Simulation summary

crystal; space group; case; method; result
Nb4InAlC2; Amm2; -; r2SCAN meta-GGA; "lattice constant a 14.21 Å; lattice constant b 3.140 Å; lattice constant c 5.446 Å; density 7.348 g/cm³; mean distance to the nearest neighbour 2.377 Å; mean distance from In to its 12 nearest neighbours 3.089 Å"
Ti6Ru5Ir; Immm; Sc atom occupying a Ti lattice site (ScTi) (next to 2 Ir and 6 Ru), 1 of 12 replaced; r2SCAN meta-GGA; "lattice constant a 4.355 Å; lattice constant b 6.160 Å; lattice constant c 13.06 Å; mean distance from the doped site to its 8 nearest neighbours 2.704 Å; change in volume per atom 1.045 %"
Ti2TaNbCo12; P4/mmm; Mo atom occupying a Ti lattice site (MoTi), 1 of 4 replaced; DFT (PBEsol); "lattice constant a 7.122 Å; lattice constant c 3.556 Å; mean distance from the doped site to its 12 nearest neighbours 2.495 Å; change in volume per atom 0.123 %"
CaY2HfAs4; P2/m; -; r2SCAN meta-GGA; "lattice constant a 6.973 Å; lattice constant b 4.045 Å; lattice constant c 7.057 Å"
Ta2W2S7Se; Cm; Sb atom occupying a S lattice site (SbS) (site 7 of 7), 1 of 21 replaced; r2SCAN+D3(BJ); "lattice constant a 15.60 Å; lattice constant b 3.263 Å; lattice constant c 11.30 Å; mean distance from the doped site to its 3 nearest neighbours 2.807 Å; change in volume per atom 1.564 %"
SrAuSbTe3; P21/m; Si substituting for Sb, 1 in 4; DFT (PBEsol); "lattice constant a 8.813 Å; lattice constant b 4.323 Å; lattice constant c 9.587 Å; mean distance from the doped site to its 6 nearest neighbours 2.898 Å; change in volume per atom -1.426 %"
Y3Sc2In3N8; C2/m; -; r2SCAN meta-GGA; "lattice constant a 21.98 Å; lattice constant b 3.355 Å; lattice constant c 5.692 Å"
SrMg6Ge2; P4/mmm; Bi atom occupying a Ge lattice site (BiGe), 1 of 8 replaced; r2SCAN meta-GGA; "lattice constant a 4.499 Å; lattice constant c 10.49 Å; mean distance from the doped site to its 5 nearest neighbours 2.940 Å; change in volume per atom 2.266 %"
zircon-type YVO4; -; Sc atom occupying an Y lattice site (Sc(Y)), 1 of 6 replaced; HSE06 hybrid DFT; "lattice constant a 7.077 Å; lattice constant c 6.225 Å; mean distance from the doped site to its 8 nearest neighbours 2.292 Å; change in volume per atom -1.901 %"
GaAl2Sb3; Cc; Te substituting for Sb (site 1 of 3), 4.17% Te; r2SCAN meta-GGA; "lattice constant a 7.561 Å; lattice constant b 13.11 Å; lattice constant c 7.571 Å; mean distance from the doped site to its 4 nearest neighbours 2.770 Å; change in volume per atom 0.812 %"
RhNbSe2Te2; Pm; Sb atom occupying a Se lattice site (SbSe) (next to 2 Nb and 1 Rh), 1 of 8 replaced; rev-vdW-DF2; "lattice constant a 6.191 Å; lattice constant b 3.641 Å; lattice constant c 6.321 Å; mean distance from the doped site to its 3 nearest neighbours 2.758 Å; change in volume per atom -0.237 %"
TeAsI; P21/m; -; r2SCAN+D3(BJ); "lattice constant a 6.900 Å; lattice constant b 4.048 Å; lattice constant c 7.082 Å"